First-principles data

Crystal, Space group, Case, Method, Remark, Defect formation energy of the +4 charge state for EF at the valence band edge [eV], Defect formation energy of the +3 charge state for EF at the valence band edge [eV], Defect formation energy of the +2 charge state for EF at the valence band edge [eV], Defect formation energy of the +1 charge state for EF at the valence band edge [eV], Defect formation energy of the 0 charge state for EF at the valence band edge [eV], Defect formation energy of the -2 charge state for EF at the valence band edge [eV]
Mg3HgSe4, Pmn21, "interstitial Se, in the growth that favours it most", r2SCAN+rVV10 with HSE06 band edges, further charges may be stable, 0.42, 0.24, 0.20, 0.71, 1.19, 6.25